Task: estimate the r2SCAN result for an O atom (bonded to 1 In and 2 Ga; to 2 In and 2 Ga without the defect; 1.80 Å from the defect) at interstitial H (charge -1; as a hydroxyl; nearest metals Ga at 2.4 Å, Ga at 2.4 Å, In at 2.6 Å, In at 2.7 Å and In at 2.9 Å) in InGaZnO4 quenched into the amorphous state at 3 K ps⁻¹ (remark: such values missed their lab check; a learned potential made the glass; metals trap two of the electrons, and in HSE06 such forms are almost never as stable as charge +1).
Answer: ¹⁷O quadrupolar coupling constant C_Q 3.30 MHz and asymmetry parameter of the nuclear quadrupole interaction 0.66